Calculated properties

HSE06@PBE gives the ordered CdS<sub>0.5</sub>Se<sub>0.5</sub>(11-20) surface in R3m, No. 160 (6.3 Å slab) an E<sub>vac</sub> − E<sub>VBM</sub> of 6.31 eV.